HSE06 + SOC run on orthorhombic VBiCa2O6 [No. 36], p-type transport finished: Seebeck coefficient S at T = 300 K and doping concentration 1e+18 cm⁻³ = 707 uV/K, Seebeck coefficient S at T = 300 K and doping concentration 1e+19 cm⁻³ = 508 uV/K, Seebeck coefficient S at T = 300 K and doping concentration 1e+20 cm⁻³ = 309 uV/K, Seebeck coefficient S at T = 300 K and doping concentration 1e+21 cm⁻³ = 108 uV/K
r2SCAN + SOC run on monoclinic InScF4 [No. 15], conduction electrons finished: Seebeck coefficient S at T = 300 K and doping concentration 1e+18 cm⁻³ = -654 uV/K, Seebeck coefficient S at T = 300 K and doping concentration 1e+19 cm⁻³ = -456 uV/K, Seebeck coefficient S at T = 300 K and doping concentration 1e+20 cm⁻³ = -259 uV/K, Seebeck coefficient S at T = 300 K and doping concentration 1e+21 cm⁻³ = -80 uV/K
HSE06 + SOC run on BaHfN2 [P4/nmm], holes finished: Seebeck coefficient S at T = 300 K and doping concentration 1e+18 cm⁻³ = 534 uV/K, Seebeck coefficient S at T = 300 K and doping concentration 1e+19 cm⁻³ = 344 uV/K, Seebeck coefficient S at T = 300 K and doping concentration 1e+20 cm⁻³ = 196 uV/K, Seebeck coefficient S at T = 300 K and doping concentration 1e+21 cm⁻³ = 78 uV/K
r2SCAN + SOC run on orthorhombic Hf2MgO5 [No. 63], conduction electrons finished: Seebeck coefficient S at T = 300 K and doping concentration 1e+18 cm⁻³ = -469 uV/K, Seebeck coefficient S at T = 300 K and doping concentration 1e+19 cm⁻³ = -284 uV/K, Seebeck coefficient S at T = 300 K and doping concentration 1e+20 cm⁻³ = -158 uV/K, Seebeck coefficient S at T = 300 K and doping concentration 1e+21 cm⁻³ = -59 uV/K
HSE06 + SOC run on Pb2O(CO3) [P212121], holes finished: Seebeck coefficient S at T = 300 K and doping concentration 1e+18 cm⁻³ = 645 uV/K, Seebeck coefficient S at T = 300 K and doping concentration 1e+19 cm⁻³ = 447 uV/K, Seebeck coefficient S at T = 300 K and doping concentration 1e+20 cm⁻³ = 253 uV/K, Seebeck coefficient S at T = 300 K and doping concentration 1e+21 cm⁻³ = 89 uV/K
r2SCAN + SOC run on cubic MoSBr [No. 216], conduction electrons (remark: The undoped crystal's own electrons and holes change the coefficient by 10 μV/K or more up to 10¹⁸ per cm³ at 900 K, and the second set's often at heavier doping and lower temperature too. Those values hang on the gap, and on giving electrons and holes the same relaxation time. r2SCAN usually makes a gap too narrow. HSE06 gives these bands a gap of 1.72 eV) finished: Seebeck coefficient S at T = 300 K and doping concentration 1e+18 cm⁻³ = -550 uV/K, Seebeck coefficient S at T = 300 K and doping concentration 1e+19 cm⁻³ = -353 uV/K, Seebeck coefficient S at T = 300 K and doping concentration 1e+20 cm⁻³ = -168 uV/K, Seebeck coefficient S at T = 300 K and doping concentration 1e+21 cm⁻³ = -46 uV/K
HSE06 + SOC run on CaSc2TiO6 [R3], electrons (remark: The electrons are so heavy that they may hop rather than move in bands, which the calculation assumes) finished: Seebeck coefficient S at T = 300 K and doping concentration 1e+18 cm⁻³ = -845 uV/K, Seebeck coefficient S at T = 300 K and doping concentration 1e+19 cm⁻³ = -647 uV/K, Seebeck coefficient S at T = 300 K and doping concentration 1e+20 cm⁻³ = -448 uV/K, Seebeck coefficient S at T = 300 K and doping concentration 1e+21 cm⁻³ = -252 uV/K
r2SCAN + SOC run on rhombohedral barium orthovanadate [No. 166], p-type transport finished: Seebeck coefficient S at T = 300 K and doping concentration 1e+18 cm⁻³ = 704 uV/K, Seebeck coefficient S at T = 300 K and doping concentration 1e+19 cm⁻³ = 506 uV/K, Seebeck coefficient S at T = 300 K and doping concentration 1e+20 cm⁻³ = 313 uV/K, Seebeck coefficient S at T = 300 K and doping concentration 1e+21 cm⁻³ = 146 uV/K